{"compound": "Ho-doped, O-deficient tetragonal ZrO₂ (P42/nmc) with Ho on 6.25% of cation sites and compensating vacancies on 1.56% of O sites", "system": "unstressed, disorder represented by a single Zr₃₀Ho₂O₆₃ quasirandom cell", "method": "r²SCAN", "remark": "not checked against measurements", "min(apc, bpc, cpc) [Å]": 5.109, "bpc (apc ≤ bpc ≤ cpc) [Å]": 5.114, "longest pseudocubic lattice parameter [Å]": 5.207}
{"compound": "Ga-Zn-O in the amorphous phase (Ga:Zn at. ratio 1:2)", "system": "O atom (bonded to 2 Ga and 1 Zn at 1.86 to 1.97 Å), defect-free, melt-quenched sample 5", "method": "r2SCAN with semicore states", "remark": "such values missed their lab check; a learned potential made the glass", "¹⁷O quadrupolar coupling constant C_Q [MHz]": 4.78}
{"compound": "wet-chemical oxidation of SiGe by aqueous peracetic acid as modeled at the Si-H bond of the SiH(GeH₃)(OH)-H cluster", "system": "reactants plus 3 explicit H2O, etchant conc. 1 M, multistep oxidative route", "method": "ωB97M-V/SMD//B3LYP-D4", "remark": "this method missed its lab check", "electronic energy of the pre-reaction complex with respect to the separated reactants [kJ mol⁻¹]": -35.6, "ΔE_elec of TS1 (Si–O formation, 2 H transfers) vs. separated reactants [kJ mol⁻¹]": 15.2, "electronic energy of INT1 (adduct) relative to the isolated reactants [kJ mol⁻¹]": 7.6, "TS2 electronic energy (2 × H transfer, vs. free reactants) [kJ mol⁻¹]": 8.2, "E_elec rel. to isolated reactants (2nd intermediate, adduct) [kJ mol⁻¹]": -25.4, "electronic energy of the third transition state relative to the separated reactants (H-O forms, Si-H breaks, O-O breaks and 3 H transfers) [kJ/mol]": 47.3}
{"compound": "O vacancy in the interfacial region between an amorphous Al₂O₃ film and the ZnO(112̄0) substrate", "system": "3.8 Å into the ZnO from interface 1, total charge 0, reaction: the O vacancy + H2 → 2 H on its cations", "method": "RPBE", "remark": "one path at one site in one model; not checked against measurements", "EIS − E(site⁰) − E(H₂, gas) [eV]": 2.32, "apparent reaction barrier measured from the isolated neutral site and gaseous H₂ [eV]": 2.69, "formation energy of the final state from the neutral site and gas-phase H₂ [eV]": 1.35}
{"compound": "Mg1 Se4 Zn3", "space_group": "P4̄3m", "system": "Nb replacing Mg (Nb_Mg), ordered alloy", "method": "r²SCAN", "QTAIM charge of the Nb atom with the defect in the +3 charge state [e]": 1.79, "QTAIM charge of the Nb atom with the defect in the +2 charge state [e]": 1.66, "QTAIM charge of the Nb atom with the defect in the +1 charge state [e]": 1.46, "QTAIM charge of the Nb atom with the defect in the 0 charge state [e]": 1.21}
{"compound": "PH* → H* + P* on Rh(100)", "method": "rev-vdW-DF2", "remark": "the saddle is mainly another motion than the bond's breaking", "length of the breaking P-H bond in the transition state [Å]": 1.50, "magnitude of the imaginary vibrational wavenumber at the saddle point, slab kept rigid [cm⁻¹]": 744, "net Bader charge on the adsorbate in the activated complex [e]": 0.07, "ΔZPE‡ (forward) [eV]": -0.06}
{"compound": "4H-SiC", "space_group": "P63mc", "system": "C on Si's site next to Mg on Si's site, 4H polytype, charge +1, spin 3/2, on the hexagonal site of Si and the quasi-cubic site of Si, about Cs symmetry, nucleus: Mg with 4 C at 2.13 to 2.24 Å, part of the defect, 3.02 Å from the atom with the most spin", "method": "PBEsol on HSE06 geometries", "integrated spin magnetization in the atom's Voronoi volume [electrons]": 0.084}
{"compound": "reaction Ir(acac)(CO)2* → Ir(CH3C(O)CC(CH3)O)(CO)2* + H* on Ir(211) precovered with 1.6 acac per nm²", "system": "1.82 nm² cell, acac: acetylacetonate", "method": "harmonic transition-state theory on RPBE//rev-vdW-DF2", "remark": "the layer has a lower arrangement that the search missed; the layer rearranges into a higher form than its reference, and a lower one may exist; the search may have missed a lower arrangement of the layer; may be too fast, as any rise to the separated fragments isn't counted", "log10 of the reactive uptake coefficient at 300 °C, excluding site blocking by the layer": -1.4}